DFT results

Ti3VC4 (Pm-3m); r2SCAN; rigidity modulus: 205 GPa; elastic modulus: 494 GPa